Computed values

- SrAg6As2 in P4/mmm, neutral Sr_Ag defect (site 3 of 3), supercell size: 36 atoms, reference: pure elements: DFT (PBEsol) E_form -0.34 eV